{"compound": "the reaction RhH(PF3)4* → RhH(PF3)3* + PF3* on Rh(111) precovered with 7.6 H per nm²", "system": "1.57 nm² cell", "method": "harmonic transition-state theory on optB88-vdW//rev-vdW-DF2", "remark": "the same calculation in rev-vdW-DF2 missed its lab check on clean surfaces' barriers; may be too fast, as any rise to the separated fragments isn't counted", "log10 of the forward rate constant in s⁻¹ (200 °C)": 12.4, "log10 of the forward rate constant in s⁻¹ (300 °C)": 12.4, "log10 of the forward rate constant in s⁻¹ (400 °C)": 12.4, "log10 of the reaction probability per collision from the gas (300 °C, if the layer doesn't block it)": 0.0}
{"compound": "*CH₃OH → *CH₃O + *H on CO*-precovered Ir(111), 3.9 CO* nm⁻²", "system": "cell cross-section 1.03 nm^2", "method": "harmonic transition-state theory on RPBE//rev-vdW-DF2", "remark": "the reactant is unbound in this method, so this means little", "log10 of the forward rate constant in s⁻¹ (200 °C)": 4.9, "log10 of the forward rate constant in s⁻¹ (300 °C)": 6.2, "log10 of the forward rate constant in s⁻¹ (400 °C)": 7.1}